DFT results

[r2SCAN] rhombohedral Ba2BiSbO6 (R-3, no. 148), Sr_{Ba}, 1 in 8: computed largest Eg near the Fermi energy = 2.385 eV, computed gap between the highest occupied and lowest unoccupied levels = 2.385 eV
[PET-MAD-S 1.6 (machine-learned potential)] tetragonal Zr3NbCu2 (P4/mmm, no. 123): minimum optical phonon frequency ω_min at the Γ point (imaginary modes negative) = 80.28 cm⁻¹